## inverse spinel Zn2SnO4 (P4122), Ir on the Sn site, with the pure elements as reservoirs
rev-vdW-DF2 with HSE06 band edges results
remark: not checked against measurements
formation energy for EF in the middle of the band gap: 2.95 eV
defect charge state q (EF at midgap): 1 e

## dissociation of adsorbed CH3CH2CH into adsorbed CH3CH2C and H on Mo/Si-terminated tetragonal MoSi2(110)
r²SCAN+rVV10//rev-vdW-DF2 results
remark: not checked against measurements
ΔE_rxn (species adsorbed separately): -0.33 eV

## Sn(CH3)3Cl + Al(CH3)3 → Sn(CH3)4 + Al(CH3)2Cl (gas-phase ligand exchange)
transition-state theory with Eckart tunneling on PBE0-D3(BJ)//ωB97X-D3(BJ) results
remark: not checked against measurements
log10 rate constant (cm3 molecule-1 s-1, 100 °C, high-P limit): -17.5
log10 rate constant (cm3 molecule-1 s-1, 200 °C, high-P limit): -17.0
log10 rate constant (cm3 molecule-1 s-1, 300 °C, high-P limit): -16.6
log10 rate constant (cm3 molecule-1 s-1, 400 °C, high-P limit): -16.3

## Ni(CH2CHCH2)Cp adsorbed on Ni-terminated δ-Ni2Si(100) (axes b < a < c) precovered with 7.6 H per nm², 1.05 nm² cell
optB88-vdW//rev-vdW-DF2 results
remark: the same calculation in rev-vdW-DF2 missed its lab check on clean surfaces; it binds differently on the clean surface
adsorption energy relative to that on the clean surface (positive = destabilized): 1.32 eV

## second TS in the H3O⁺-mediated acidic hydrolysis of the Si-Ge linkage of Si(OH)3-GeH3, a SiGe cluster, in water, 3 further explicit waters, etchant at 1 mol/L, associative path; at this point: Si-Ge breaks and H transfer
B3LYP-D4/C-PCM results
length of the Si–Ge bond to the leaving group: 3.111 Å
imaginary-mode frequency νi (magnitude): 110 cm⁻¹

## N1 Ti1 (Fm-3m), vacancy-assisted Hf migration, on Ti's site, paired with a vacancy of Ti
RPBE on r²SCAN geometries results
remark: not checked against measurements
vacancy–solute binding energy, positive for attraction: 0.15 eV

## free-standing defect-free H-phase WSe2 monolayer with one Mn adatom, at 6% biaxial tensile strain
RPBE on r²SCAN+rVV10 geometries results
remark: not checked against measurements; a trap on the path costs more to leave; assumes that the spin changes freely
Eb for penetration through the sheet, from the landing site: 0.31 eV

## Ta2C (P-3m1), interstitial Cl, Cl takes a site of C and pushes that atom out, under 1 bar each of HCl and H2, if no compound forms
r²SCAN results
remark: not checked against measurements; the lowest interstitial has a host atom off its site, which may take a high barrier to reach; in the undisturbed crystal it would dissolve less, bind to vacancies more strongly and perhaps move faster
base-10 logarithm of the solid solubility of chlorine at 100 °C in atoms per matrix atom: -81.4
base-10 logarithm of the solid solubility of chlorine at 400 °C in atoms per matrix atom: -47.2
base-10 logarithm of the solid solubility of chlorine at 800 °C in atoms per matrix atom: -31.3

## m-HfO2(001)/a-SiO2 heterostructure, O atom (bonded to 1 H at 0.97 Å and 2 Si at 1.71 to 1.76 Å; bonded to the added H; 2.4 Å into the amorphous SiO2 from the interface) at interstitial H (charge +1; 3.3 Å into the amorphous SiO2 from the interface) in a stack
HSE results
remark: one small model of the interface
q_IAO(O) in the ground state: -0.76 e

## Ir(acac)(CO)2* → Ir(acac)(CO)* + CO* on Ir(211) with 2.2 B per nm² preadsorbed, 1.82 nm² cell, acac: acetylacetonate
harmonic transition-state theory on RPBE//rev-vdW-DF2 results
remark: may be too fast, as any rise to the separated fragments isn't counted
log10 kf(200 °C) in s⁻¹: 8.4
log10 kf(300 °C) in s⁻¹: 9.2
log10 kf(400 °C) in s⁻¹: 9.7
log10 γ at 300 °C, γ = reaction probability per gas-surface collision: 0.0

## zinc-blende GaAs, W interstitial, charge +3, spin 3/2, about Td symmetry, nucleus: Ga with 4 As at 2.43 to 2.51 Å, 4.73 Å from the atom with the most spin, mean of 12 alike
HSE results
net unpaired spin inside the atomic Voronoi polyhedron: 0.004 electrons
d-orbital spin population in the atom's PAW sphere: 0.001 electrons

## wurtzite GaN (P63mc), B on the Ga site adjacent to Cd on the Ga site, charge -1, atom: B with 4 N at 1.57 to 1.71 Å, part of the defect
r²SCAN results
B Bader charge q (ground state): 2.18 e